| Compound | Case | Theory | Remark | Piezoelectric constant d31 [pm/V] | Piezoelectric constant d32 [pm/V] | Piezoelectric constant d15 [pm/V] | Piezoelectric constant d24 [pm/V] |
|---|---|---|---|---|---|---|---|
| polar orthorhombic (Pca21) Hf0.5Zr0.5O2 with Ho on 12.5% of the cation sites and compensating vacancies on 3.12% of the O sites | stress-free, one quasi-random Hf14Zr14Ho4O62 cell, single domain, axis 1 the long one and 3 along the polarization as counted from fluorite | r2SCAN+rVV10 | not checked against measurements | 2.5 | -3.5 | 3.9 | 10.2 |